* H₃O⁺-mediated Si–N hydrolysis in the SiN_x cluster model SiF₃-N(SiH₃)₂ in aqueous acid, 1 M etchant, 2 more waters treated explicitly, associative channel: ωB97M-V/SMD//B3LYP-D4 (remark: this method missed its lab check; ωB97M-V's Si-N barriers are far below those from measured etch rates) gas-phase electronic contribution to ΔG‡ at 25 °C 19.3 kJ/mol, implicit solvation contribution to the free energy barrier at 25 °C -10.2 kJ/mol, zero-point energy contribution to the Gibbs free energy of activation at 25 °C 6.6 kJ/mol, finite-temperature enthalpy correction to the Gibbs free energy barrier (without ZPVE) at 25 °C -4.5 kJ/mol, entropic barrier −TΔS‡ at 25 °C 62.8 kJ/mol
* aqueous cleavage of the Hf-O bond of Hf(OH)3-OY(OH)2(H2O) (a cluster model of doped or mixed HfO2) by F⁻, with 3 extra explicit water molecules and 1 M etchant, route where the new group first attaches to the metal: ωB97M-V/SMD//B3LYP-D4 (remark: this method missed its lab check; the metal has fewer neighbors than in many solids, so may react far more easily than its film; the metal may hold too few waters; ωB97M-V's barriers on metals are below measured ones; forms with a further bridge, which can be much lower, were left out) gas-phase electronic contribution to ΔG‡ at 25 °C 90.4 kJ/mol, implicit solvation contribution to the free energy barrier at 25 °C -20.8 kJ/mol, zero-point energy contribution to the Gibbs free energy of activation at 25 °C -11.2 kJ/mol, finite-temperature enthalpy correction to the Gibbs free energy barrier (without ZPVE) at 25 °C 3.3 kJ/mol, entropic barrier −TΔS‡ at 25 °C -8.8 kJ/mol
* aqueous H₂O₂/HF oxidation of the edge Si(OH)₂-Si bond on an H-terminated Si10 cage representing Si(100), 3 extra explicit H2O, preassociated etchant at 1 mol/L, multistep oxidation: ωB97M-V/SMD//B3LYP-D4 (remark: this method missed its lab check) gas-phase electronic contribution to ΔG‡ at 25 °C 0.8 kJ/mol, implicit solvation contribution to the free energy barrier at 25 °C 23.6 kJ/mol, zero-point energy contribution to the Gibbs free energy of activation at 25 °C 3.6 kJ/mol, finite-temperature enthalpy correction to the Gibbs free energy barrier (without ZPVE) at 25 °C -2.1 kJ/mol, entropic barrier −TΔS‡ at 25 °C 59.6 kJ/mol
* acid hydrolysis of the In–Sb bond in the InSb cluster model In(OH)₂(H₂O)-SbH₂ by aqueous H₃O⁺, 1 M etchant, +3 explicit H2O, hydrolytic cleavage: ωB97M-V/SMD//B3LYP-D4 (remark: this method missed its lab check; the metal has fewer neighbors than in many solids, so may react far more easily than its film; the metal may hold too few waters; ωB97M-V's barriers on metals are below measured ones) gas-phase electronic contribution to ΔG‡ at 25 °C 167.2 kJ/mol, implicit solvation contribution to the free energy barrier at 25 °C -35.8 kJ/mol, zero-point energy contribution to the Gibbs free energy of activation at 25 °C -9.0 kJ/mol, finite-temperature enthalpy correction to the Gibbs free energy barrier (without ZPVE) at 25 °C -7.4 kJ/mol, entropic barrier −TΔS‡ at 25 °C 18.4 kJ/mol
* aqueous Si-C hydrolysis of low-k OSG (cluster model Si(OH)₃-CH₃), extra explicit H2O: 4, medium: pure water, mechanism: direct with no adduct: ωB97M-V/SMD//B3LYP-D4 (remark: this method missed its lab check) gas-phase electronic contribution to ΔG‡ at 25 °C 132.7 kJ/mol, implicit solvation contribution to the free energy barrier at 25 °C 22.7 kJ/mol, zero-point energy contribution to the Gibbs free energy of activation at 25 °C -0.9 kJ/mol, finite-temperature enthalpy correction to the Gibbs free energy barrier (without ZPVE) at 25 °C -5.0 kJ/mol, entropic barrier −TΔS‡ at 25 °C 57.9 kJ/mol
* aqueous cleavage of the Si-O bond of Si(C₆H₅)(OH)₂-OSiH₃ (a cluster model of a low-k film or a silane's monolayer) by water (helped by H₃PO₄), 1 M etchant, 3 more waters treated explicitly, associative channel: ωB97M-V/SMD//B3LYP-D4 (remark: this method missed its lab check) gas-phase electronic contribution to ΔG‡ at 25 °C -47.5 kJ/mol, implicit solvation contribution to the free energy barrier at 25 °C 57.5 kJ/mol, zero-point energy contribution to the Gibbs free energy of activation at 25 °C 12.8 kJ/mol, finite-temperature enthalpy correction to the Gibbs free energy barrier (without ZPVE) at 25 °C -5.6 kJ/mol, entropic barrier −TΔS‡ at 25 °C 70.6 kJ/mol
* HF₂⁻-mediated Si–Ge bond scission in the SiGe model cluster Si(GeH₃)(OH)F-GeH₃ in water, 1 M etchant, 3 more waters treated explicitly, associative channel: ωB97M-V/SMD//B3LYP-D4 (remark: this method missed its lab check; the vibrations don't confirm a saddle; ωB97M-V's barriers for Ge and SiGe are far above those from measured etch rates) gas-phase electronic contribution to ΔG‡ at 25 °C -87.9 kJ/mol, implicit solvation contribution to the free energy barrier at 25 °C 63.2 kJ/mol, zero-point energy contribution to the Gibbs free energy of activation at 25 °C 5.7 kJ/mol, finite-temperature enthalpy correction to the Gibbs free energy barrier (without ZPVE) at 25 °C 0.2 kJ/mol, entropic barrier −TΔS‡ at 25 °C 53.9 kJ/mol
* F⁻ attack on a Ti(OH)₃-OTi(OH)₃ cluster representing TiO₂ with Ti–O bond rupture in aqueous medium, with 4 extra explicit water molecules and 1 M etchant, route where the new group first attaches to the metal: ωB97M-V/SMD//B3LYP-D4 (remark: this method missed its lab check; the metal has fewer neighbors than in many solids, so may react far more easily than its film; the metal may hold too few waters; ωB97M-V's barriers on metals are below measured ones; forms with a further bridge, which can be much lower, were left out) gas-phase electronic contribution to ΔG‡ at 25 °C 60.7 kJ/mol, implicit solvation contribution to the free energy barrier at 25 °C -20.0 kJ/mol, zero-point energy contribution to the Gibbs free energy of activation at 25 °C -3.4 kJ/mol, finite-temperature enthalpy correction to the Gibbs free energy barrier (without ZPVE) at 25 °C -0.8 kJ/mol, entropic barrier −TΔS‡ at 25 °C 0.8 kJ/mol
* OH⁻-mediated Sc–N bond scission in the ScN model cluster ScF₂(H₂O)-NHSc(OH)₂(H₂O) in water, 1 M etchant, +3 explicit H2O, hydrolytic cleavage: ωB97M-V/SMD//B3LYP-D4 (remark: this method missed its lab check; the metal has fewer neighbors than in many solids, so may react far more easily than its film; the metal may hold too few waters; ωB97M-V's barriers on metals are below measured ones; forms with a further bridge, which can be much lower, were left out) gas-phase electronic contribution to ΔG‡ at 25 °C 96.1 kJ/mol, implicit solvation contribution to the free energy barrier at 25 °C -42.0 kJ/mol, zero-point energy contribution to the Gibbs free energy of activation at 25 °C -8.5 kJ/mol, finite-temperature enthalpy correction to the Gibbs free energy barrier (without ZPVE) at 25 °C 1.8 kJ/mol, entropic barrier −TΔS‡ at 25 °C -2.2 kJ/mol
* aqueous cleavage of the Si-O bond of SiF-O at a bridgehead of the cage Si(OSiH2O)3SiH (a cluster model of SiO2) by F⁻, 1 M etchant, 3 more waters treated explicitly, associative channel: ωB97M-V/SMD//B3LYP-D4 (remark: this method missed its lab check) gas-phase electronic contribution to ΔG‡ at 25 °C -100.1 kJ/mol, implicit solvation contribution to the free energy barrier at 25 °C 73.1 kJ/mol, zero-point energy contribution to the Gibbs free energy of activation at 25 °C 13.2 kJ/mol, finite-temperature enthalpy correction to the Gibbs free energy barrier (without ZPVE) at 25 °C -4.0 kJ/mol, entropic barrier −TΔS‡ at 25 °C 66.7 kJ/mol
* Si-Ge bond oxidation in an aqueous medium with HO₂⁻ as the oxidant (SiGe represented by a Si(GeH₃)₂F-GeH₃ cluster), 1 M etchant, +3 explicit H2O, multi-step oxidation: ωB97M-V/SMD//B3LYP-D4 (remark: this method missed its lab check; another of the molecules may react from a side branch more easily; ωB97M-V's barriers for Ge and SiGe are far above those from measured etch rates) gas-phase electronic contribution to ΔG‡ at 25 °C 17.5 kJ/mol, implicit solvation contribution to the free energy barrier at 25 °C 19.5 kJ/mol, zero-point energy contribution to the Gibbs free energy of activation at 25 °C -5.5 kJ/mol, finite-temperature enthalpy correction to the Gibbs free energy barrier (without ZPVE) at 25 °C -1.3 kJ/mol, entropic barrier −TΔS‡ at 25 °C 1.8 kJ/mol
* Si–N bond cleavage by aqueous OH⁻ in the silicon nitride cluster model Si(NH₂)₃-NH₂, no additional explicit waters, 1 M etchant, associative pathway: ωB97M-V/SMD//B3LYP-D4 (remark: this method missed its lab check; with so few waters the barrier may be far off; ωB97M-V's Si-N barriers are far below those from measured etch rates) gas-phase electronic contribution to ΔG‡ at 25 °C -108.5 kJ/mol, implicit solvation contribution to the free energy barrier at 25 °C 152.4 kJ/mol, zero-point energy contribution to the Gibbs free energy of activation at 25 °C 4.7 kJ/mol, finite-temperature enthalpy correction to the Gibbs free energy barrier (without ZPVE) at 25 °C -2.7 kJ/mol, entropic barrier −TΔS‡ at 25 °C 32.6 kJ/mol
* B-O bond-breaking reaction in wet etching of borosilicate glass (modeled as a B(OH)₂-OSi(OH)₃ cluster) by aqueous HF₂⁻, 1 M etchant, 2 more waters treated explicitly, associative channel: ωB97M-V/SMD//B3LYP-D4 (remark: this method missed its lab check) gas-phase electronic contribution to ΔG‡ at 25 °C -82.0 kJ/mol, implicit solvation contribution to the free energy barrier at 25 °C 50.9 kJ/mol, zero-point energy contribution to the Gibbs free energy of activation at 25 °C 17.0 kJ/mol, finite-temperature enthalpy correction to the Gibbs free energy barrier (without ZPVE) at 25 °C -5.7 kJ/mol, entropic barrier −TΔS‡ at 25 °C 64.4 kJ/mol
* the aqueous cleavage of the Si-O bond of Si(OSiH3)3-OSiH3 (a cluster model of SiO2) by H2F3⁻, 3 further explicit waters, etchant at 1 mol/L, associative path: ωB97M-V/SMD//B3LYP-D4 (remark: this method missed its lab check) gas-phase electronic contribution to ΔG‡ at 25 °C -59.2 kJ/mol, implicit solvation contribution to the free energy barrier at 25 °C 31.5 kJ/mol, zero-point energy contribution to the Gibbs free energy of activation at 25 °C 12.9 kJ/mol, finite-temperature enthalpy correction to the Gibbs free energy barrier (without ZPVE) at 25 °C -2.7 kJ/mol, entropic barrier −TΔS‡ at 25 °C 68.8 kJ/mol
* the aqueous oxidation of the Ge-Si bond of Ge(SiH3)2(OH)-SiH3 (a cluster model of SiGe) by H2O2, 3 further explicit waters, etchant at 1 mol/L, multistep oxidation: ωB97M-V/SMD//B3LYP-D4 (remark: this method missed its lab check; ωB97M-V's barriers for Ge and SiGe are far above those from measured etch rates) gas-phase electronic contribution to ΔG‡ at 25 °C 13.6 kJ/mol, implicit solvation contribution to the free energy barrier at 25 °C 6.3 kJ/mol, zero-point energy contribution to the Gibbs free energy of activation at 25 °C 5.7 kJ/mol, finite-temperature enthalpy correction to the Gibbs free energy barrier (without ZPVE) at 25 °C -3.3 kJ/mol, entropic barrier −TΔS‡ at 25 °C 59.8 kJ/mol
* aqueous-phase rupture of the Si–O linkage by the OH⁻ ion in tin silicate modeled as the cluster Si(OH)₃-OSn(OH)₃, 1 M etchant, 3 more waters treated explicitly, associative channel: ωB97M-V/SMD//B3LYP-D4 (remark: this method missed its lab check; the metal has fewer neighbors than in many solids, so may react far more easily than its film; the metal may hold too few waters; forms with a further bridge, which can be much lower, were left out) gas-phase electronic contribution to ΔG‡ at 25 °C 76.8 kJ/mol, implicit solvation contribution to the free energy barrier at 25 °C -6.7 kJ/mol, zero-point energy contribution to the Gibbs free energy of activation at 25 °C -5.3 kJ/mol, finite-temperature enthalpy correction to the Gibbs free energy barrier (without ZPVE) at 25 °C -4.8 kJ/mol, entropic barrier −TΔS‡ at 25 °C 12.2 kJ/mol